1. YScGa (space group P4/nmm, #129): DFT-r2SCAN cell volume per atom 24.1 Å³ per atom
2. Cu₃InO₆ (space group C2/m, #12), Au substitutional on Cu (4-fold site), 1 in 9: DFT-r2SCAN (remark: doubtful: two programs disagree under PBEsol) total spin moment ms of the cell 11.81 μB